Simulation summary

harmonic transition-state theory on RPBE//rev-vdW-DF2 predicts that the reaction Ru(tmm)* + O* → Ru* + CH2C(CH2)CH2O* on Ru(10-11) (tmm: trimethylenemethane) (remark: the saddle is only one stage's, and another may be higher; DFT didn't follow the whole path) has a base-10 logarithm of the per-site forward rate constant in s⁻¹ at 200 °C and unit coverages of -9.8, a base-10 logarithm of the per-site forward rate constant in s⁻¹ at 300 °C and unit coverages of -5.7, a base-10 logarithm of the per-site forward rate constant in s⁻¹ at 400 °C and unit coverages of -2.8 and a lg(k_rev/s⁻¹) at 300 °C, site-normalised, unit coverages of 4.9.
harmonic transition-state theory on r²SCAN+rVV10//rev-vdW-DF2 predicts that the reaction Al(N(CH3)2)2(Me-amd)* → Al(N(CH3)2)(Me-amd)* + N(CH3)2* on Al/Sc-terminated Al3Sc(111) (Me-amd: N,N'-dimethylacetamidinate) (remark: the same calculation in rev-vdW-DF2 missed its lab check on barriers; the barrier may be too low, as DFT didn't follow the whole path) has a log10 of the forward rate coefficient in s⁻¹ at 200 °C of 8.7, a log10 of the forward rate coefficient in s⁻¹ at 300 °C of 9.4, a log10 of the forward rate coefficient in s⁻¹ at 400 °C of 9.9, a lg(k_rev/s⁻¹) at 300 °C, site-normalised, unit coverages of 4.0 and a log10 of the reaction probability per gas-surface collision at 300 °C of 0.0.
harmonic transition-state theory on optB88-vdW//rev-vdW-DF2 gives IrF5(a) → IrF4(a) + F(a) on the Ir(111) facet (remark: the same calculation in rev-vdW-DF2 missed its lab check on barriers; further bonds break past the saddle) a log10 of the forward rate coefficient in s⁻¹ at 200 °C of 8.4, a log10 of the forward rate coefficient in s⁻¹ at 300 °C of 9.2, a log10 of the forward rate coefficient in s⁻¹ at 400 °C of 9.8 and a lg(k_rev/s⁻¹) at 300 °C, site-normalised, unit coverages of 5.5.
harmonic transition-state theory on RPBE//rev-vdW-DF2 predicts that the decomposition of SiFI2* into SiFI* and I* over Si/Ti-terminated TiSi2(131) in the C54 phase (lattice constants ordered a < b < c) (remark: the barrier may be far too high, as the path may not begin at the reactant's lowest pose) has a log10 of the forward rate coefficient in s⁻¹ at 200 °C of 9.9, a log10 of the forward rate coefficient in s⁻¹ at 300 °C of 10.3, a log10 of the forward rate coefficient in s⁻¹ at 400 °C of 10.5 and a lg(k_rev/s⁻¹) at 300 °C, site-normalised, unit coverages of 3.8.
harmonic transition-state theory on optB88-vdW//rev-vdW-DF2 predicts that the reaction SiI3* → SiI2* + I* on Si-terminated NiSi2(111) (remark: the same calculation in rev-vdW-DF2 missed its lab check on barriers; an earlier saddle may be higher; no saddle was found on the path; a reactant or product has no intact minimum) has a log10 of the forward rate coefficient in s⁻¹ at 200 °C of 13.0, a log10 of the forward rate coefficient in s⁻¹ at 300 °C of 13.1 and a log10 of the forward rate coefficient in s⁻¹ at 400 °C of 13.1.
harmonic transition-state theory on RPBE//rev-vdW-DF2 predicts that H2* + Cl* → HCl* + H* on Rh(111) (4.0 Cl/nm² precoverage) (lateral cell area: 1.01 nm²) (remark: a stray imaginary mode, so a lower structure may lie near; DFT didn't follow the whole path) has a base-10 logarithm of the per-site forward rate constant in s⁻¹ at 200 °C and unit coverages of 8.1, a base-10 logarithm of the per-site forward rate constant in s⁻¹ at 300 °C and unit coverages of 9.1 and a base-10 logarithm of the per-site forward rate constant in s⁻¹ at 400 °C and unit coverages of 9.9.
harmonic transition-state theory on rev-vdW-DF2 gives the decomposition of surface-bound MoO2Cl2 to surface-bound MoOCl2 and O on Mo(110) with 5.3 coadsorbed Cl atoms per nm² (lateral cell area: 1.12 nm²) (remark: this method missed its lab check on clean surfaces' barriers; the layer rearranges into a higher form than its reference, and a lower one may exist; an adsorbed state may be short-lived; it may split as it lands; may be too fast, as any rise to the separated fragments isn't counted) a log10 of the forward rate coefficient in s⁻¹ at 200 °C of 10.2, a log10 of the forward rate coefficient in s⁻¹ at 300 °C of 10.6 and a log10 of the forward rate coefficient in s⁻¹ at 400 °C of 10.9.
harmonic transition-state theory on RPBE//rev-vdW-DF2 predicts that SiClCH2CHCH2(ads) → SiCH2CHCH2(ads) + Cl(ads) on NiSi(111) with mixed Ni/Si termination (remark: the surface itself rearranges) has a log10 of the forward rate coefficient in s⁻¹ at 200 °C of 9.0, a log10 of the forward rate coefficient in s⁻¹ at 300 °C of 9.7 and a log10 of the forward rate coefficient in s⁻¹ at 400 °C of 10.1.
harmonic transition-state theory on rev-vdW-DF2 predicts that the reaction Al(N(CH3)2)2(Me-amd)* → Al(N(CH3)2)2* + Me-amd* on Al/Co-terminated CoAl(110) (Me-amd: N,N'-dimethylacetamidinate) (remark: this method missed its lab check on barriers; the program warned about an electronic state) has a log10 of the forward rate coefficient in s⁻¹ at 200 °C of 9.5, a log10 of the forward rate coefficient in s⁻¹ at 300 °C of 10.1, a log10 of the forward rate coefficient in s⁻¹ at 400 °C of 10.4, a lg(k_rev/s⁻¹) at 300 °C, site-normalised, unit coverages of 4.6 and a log10 of the reaction probability per gas-surface collision at 300 °C of 0.0.
harmonic transition-state theory on r²SCAN+rVV10//rev-vdW-DF2 gives SiHCl2* → SiHCl* + Cl* on the Si-terminated Mo3Si(110) surface (remark: the same calculation in rev-vdW-DF2 missed its lab check on barriers) a log10 of the forward rate coefficient in s⁻¹ at 200 °C of 10.6, a log10 of the forward rate coefficient in s⁻¹ at 300 °C of 10.9, a log10 of the forward rate coefficient in s⁻¹ at 400 °C of 11.2 and a lg(k_rev/s⁻¹) at 300 °C, site-normalised, unit coverages of 10.3.
harmonic transition-state theory on r²SCAN+rVV10//rev-vdW-DF2 gives the reaction Ta(N(CH3)2)2(NH)* + H* → Ta(N(CH3)2)(NH)* + HN(CH3)2* on N-terminated ε-TaN(10-11) (remark: the same calculation in rev-vdW-DF2 missed its lab check on barriers; the saddle is only one stage's, and another may be higher; DFT didn't follow the whole path) a base-10 logarithm of the per-site forward rate constant in s⁻¹ at 200 °C and unit coverages of -14.9, a base-10 logarithm of the per-site forward rate constant in s⁻¹ at 300 °C and unit coverages of -9.9, a base-10 logarithm of the per-site forward rate constant in s⁻¹ at 400 °C and unit coverages of -6.4 and a lg(k_rev/s⁻¹) at 300 °C, site-normalised, unit coverages of 2.8.
harmonic transition-state theory on RPBE//rev-vdW-DF2 predicts that the reaction MoCp(NH)* → Mo(NH)* + (Cp)* on Mo/N-terminated β-Mo2N(001) (remark: the saddle has no imaginary mode on a rigid slab; close to its periodic image, so may depend on the cell's size; a much lower path may exist; DFT didn't follow the whole path) has a log10 of the forward rate coefficient in s⁻¹ at 200 °C of -13.5, a log10 of the forward rate coefficient in s⁻¹ at 300 °C of -9.0 and a log10 of the forward rate coefficient in s⁻¹ at 400 °C of -5.8.
harmonic transition-state theory on RPBE//rev-vdW-DF2 gives the decomposition CH3CHCH3* → CH3CHCH2* + H* over Al-terminated γ-TiAl(110) a log10 of the forward rate coefficient in s⁻¹ at 200 °C of 2.1, a log10 of the forward rate coefficient in s⁻¹ at 300 °C of 4.0, a log10 of the forward rate coefficient in s⁻¹ at 400 °C of 5.3 and a lg(k_rev/s⁻¹) at 300 °C, site-normalised, unit coverages of 3.0.
harmonic transition-state theory on optB88-vdW//rev-vdW-DF2 predicts that the reaction dmbd* → CH3C(CH)C(CH2)CH3* + H* on Ru/Si-terminated CsCl-type RuSi(110) (dmbd: 2,3-dimethylbutadiene) (remark: the same calculation in rev-vdW-DF2 missed its lab check on barriers) has a log10 of the forward rate coefficient in s⁻¹ at 200 °C of 0.7, a log10 of the forward rate coefficient in s⁻¹ at 300 °C of 2.9, a log10 of the forward rate coefficient in s⁻¹ at 400 °C of 4.4, a lg(k_rev/s⁻¹) at 300 °C, site-normalised, unit coverages of 5.4 and a log10 of the reaction probability per gas-surface collision at 300 °C of -4.1.
harmonic transition-state theory on r²SCAN+rVV10//rev-vdW-DF2 gives the reaction CH3CC* → CH2CC* + H* on Ni-terminated δ-Ni2Si(100) (axes b < a < c) (remark: the same calculation in rev-vdW-DF2 missed its lab check on barriers) a log10 of the forward rate coefficient in s⁻¹ at 200 °C of 3.8, a log10 of the forward rate coefficient in s⁻¹ at 300 °C of 5.1, a log10 of the forward rate coefficient in s⁻¹ at 400 °C of 6.0 and a lg(k_rev/s⁻¹) at 300 °C, site-normalised, unit coverages of 8.6.
harmonic transition-state theory on RPBE//rev-vdW-DF2 predicts that the elementary step MoF5* → MoF4* + F* on the Si termination of tetragonal MoSi2(112) at 7.3 nm⁻² H precoverage (lateral cell area: 1.24 nm²) (remark: the surface itself rearranges; the layer rearranges into a higher form than its reference, and a lower one may exist; no saddle, as the path falls straight to the products; may be too fast, as any rise to the separated fragments isn't counted; further bonds break past the saddle) has a log10 of the forward rate coefficient in s⁻¹ at 200 °C of 9.5, a log10 of the forward rate coefficient in s⁻¹ at 300 °C of 10.0 and a log10 of the forward rate coefficient in s⁻¹ at 400 °C of 10.3.
harmonic transition-state theory on rev-vdW-DF2 gives the surface reaction Ni(TMEDA)Cl2(ads) + AlH2(ads) → Ni(TMEDA)Cl(ads) + AlH2Cl(ads) on NiAl(110) with Al/Ni termination (tmeda: tetramethylethylenediamine) (remark: this method missed its lab check on barriers; the saddle is only one stage's, and another may be higher; DFT didn't follow the whole path) a base-10 logarithm of the per-site forward rate constant in s⁻¹ at 200 °C and unit coverages of 10.4, a base-10 logarithm of the per-site forward rate constant in s⁻¹ at 300 °C and unit coverages of 10.7, a base-10 logarithm of the per-site forward rate constant in s⁻¹ at 400 °C and unit coverages of 11.0 and a lg(k_rev/s⁻¹) at 300 °C, site-normalised, unit coverages of -1.0.
harmonic transition-state theory on optB88-vdW//rev-vdW-DF2 gives the reaction Ti(NH2)CpCl2* + H* → Ti(NH2)CpCl* + HCl* on N/Ti-terminated TiN(100) (remark: the same calculation in rev-vdW-DF2 missed its lab check on barriers; only an estimate, as no saddle converged; a reactant or product has no intact minimum) a base-10 logarithm of the per-site forward rate constant in s⁻¹ at 200 °C and unit coverages of -14.6, a base-10 logarithm of the per-site forward rate constant in s⁻¹ at 300 °C and unit coverages of -9.5 and a base-10 logarithm of the per-site forward rate constant in s⁻¹ at 400 °C and unit coverages of -5.9.
harmonic transition-state theory on r²SCAN+rVV10//rev-vdW-DF2 predicts that the reaction SiH2CH3* → SiHCH3* + H* on Co/Si-terminated CoSi2(110) (remark: the same calculation in rev-vdW-DF2 missed its lab check on barriers) has a log10 of the forward rate coefficient in s⁻¹ at 200 °C of 11.6, a log10 of the forward rate coefficient in s⁻¹ at 300 °C of 11.9, a log10 of the forward rate coefficient in s⁻¹ at 400 °C of 12.2 and a lg(k_rev/s⁻¹) at 300 °C, site-normalised, unit coverages of 10.3.
harmonic transition-state theory on optB88-vdW//rev-vdW-DF2 predicts that the dissociation step *Rh(C2H4)F5 → *RhF5 + *C2H4 on the (110) facet of RhAl terminated by both Al and Rh (remark: the same calculation in rev-vdW-DF2 missed its lab check on barriers; only an estimate, as no saddle converged; further bonds break past the saddle) has a log10 of the forward rate coefficient in s⁻¹ at 200 °C of 3.3, a log10 of the forward rate coefficient in s⁻¹ at 300 °C of 5.2, a log10 of the forward rate coefficient in s⁻¹ at 400 °C of 6.6 and a lg(k_rev/s⁻¹) at 300 °C, site-normalised, unit coverages of -6.5.
harmonic transition-state theory on optB88-vdW//rev-vdW-DF2 predicts that the reaction Pt(acac)* + H* → Pt* + Hacac* on Si-terminated PtSi(011) (axes b < a < c) (Hacac: acetylacetone (enol), acac: acetylacetonate) (remark: the same calculation in rev-vdW-DF2 missed its lab check on barriers; the barrier may be far too high, as the path may not begin at the reactant's lowest pose) has a base-10 logarithm of the per-site forward rate constant in s⁻¹ at 200 °C and unit coverages of -6.2, a base-10 logarithm of the per-site forward rate constant in s⁻¹ at 300 °C and unit coverages of -2.5, a base-10 logarithm of the per-site forward rate constant in s⁻¹ at 400 °C and unit coverages of 0.1 and a lg(k_rev/s⁻¹) at 300 °C, site-normalised, unit coverages of 6.8.
harmonic transition-state theory on optB88-vdW//rev-vdW-DF2 predicts that the reaction CH3OH* + O* → CH3O* + OH* on W(110) (remark: the same calculation in rev-vdW-DF2 missed its lab check on barriers; a lower minimum lies just before the saddle) has a base-10 logarithm of the per-site forward rate constant in s⁻¹ at 200 °C and unit coverages of 9.9, a base-10 logarithm of the per-site forward rate constant in s⁻¹ at 300 °C and unit coverages of 10.3 and a base-10 logarithm of the per-site forward rate constant in s⁻¹ at 400 °C and unit coverages of 10.5.